Simulation summary

crystal & symmetry & system & functional & remark & result \\
\hline
orthorhombic RePuB$_{2}$ & No. 62 & - & DFT-r2SCAN & - & N(E) within ~0.4 eV of E$_{F}$ 0.743 states/eV per atom; largest atomic spin magnetic moment 4.497 μB \\
MgZrNi2 & Amm2 & (010) surface, 5.0 Å film & r2SCAN+rVV10 & - & work function 3.9 eV \\
K2LiSb & Cmcm & neutral Sb vacancy, 32-atom cell, from the pure elements & DFT-HSE06 & doubtful: it includes the strain energy of another functional's geometry & defect formation enthalpy ΔH$_{f}$ 3.4 eV \\
tetragonal AlZnCo$_{2}$Ir$_{2}$Ti$_{2}$ & No. 115 & neutral Ir-on-Ti antisite defect (Ir$_{Ti}$) (site 2 of 2), 32-atom cell, from the pure elements & DFT-PBEsol & - & defect formation enthalpy ΔH$_{f}$ 2.8 eV \\
trigonal InNiLa & No. 157 & Au at the Ni position (Au$_{Ni}$) (6-fold site), 1 in 9 & DFT-r2SCAN & - & lattice parameter a 7.632 Å; unit cell dimension c 4.057 Å; avg. dopant–NN distance (6 neighbors) 2.852 Å; ΔV$_{atom}$/V$_{atom}$ 1.733 % \\
Hf5Se9Te & P3m1 & - & r2SCAN+D3(BJ) & - & N(E) within ~0.4 eV of E$_{F}$ 0.155 states/eV per atom \\
cubic AgPd$_{4}$Sr & No. 216 & - & DFT-PBEsol & - & N(E) within ~0.4 eV of E$_{F}$ 0.605 states/eV per atom \\
WTi7Si5Ge3 & Pm & neutral Si vacancy (site 2 of 5), 32-atom cell, from the pure elements & DFT-r2SCAN & doubtful: it includes the strain energy of another functional's geometry & defect formation enthalpy ΔH$_{f}$ 1.8 eV \\
Ca2Cd2P3 & C2/m & - & PBEsol+D3(BJ) & doubtful: it includes the strain energy of another functional's geometry & heat of formation -0.7 eV atom⁻¹ \\
TiMo2S6 & Cm & sheet, 1 layer & r2SCAN+D3(BJ) & - & ionization potential (IP) 6.3 eV \\
rhombohedral Al$_{2}$Ga$_{3}$N$_{3}$P$_{2}$ & No. 160 & - & PET-MAD-S 1.6 (machine-learned potential) & - & Voigt–Reuss–Hill shear modulus 70.22 GPa; Young's modulus E in the Hill approximation 177.7 GPa; C$_{11}$ 215.9 GPa; C$_{12}$ 63.49 GPa; C$_{13}$ 74.16 GPa; C$_{33}$ 292.6 GPa \\
Ti5Te & Cmmm & - & r2SCAN+SOC & - & heat of formation -0.2 eV atom⁻¹ \\